DFT results

YAu3Zn9 (space group C2/m)
functional: DFT-r2SCAN
real relative permittivity (n² − k²) at 633 nm: -13
ε_2 at 633 nm: 13

MgIrSi (space group Pnma)
functional: DFT-r2SCAN
real relative permittivity (n² − k²) at 633 nm: 4.5
ε_2 at 633 nm: 20